{"compound": "Pd3Pt12Ru", "space_group": "#123", "system": "V_{Pt}^{0} defect (site 4 of 5), vs. pure elements, 32 atoms/cell", "method": "DFT (PBEsol)", "formation energy [eV]": 1.3}
{"compound": "Zn2SeMoO7", "space_group": "#4", "system": "P_{O} defect (site 6 of 7), 1 of 28 replaced", "method": "RS-DDH", "calculated max. energy gap near EF [eV]": 3.108, "calculated occupied-unoccupied gap [eV]": 3.108, "total spin moment per cell [μB]": 1, "largest atomic spin magnetic moment [μB]": 0.455}